We ran r2SCAN on Mg4As2O (space group I4/mmm) and found that its Bader volume averaged over Mg sites is 5.8 Å³, its Bader volume averaged over As sites is 38.5 Å³ and its Bader volume averaged over O sites is 15.1 Å³.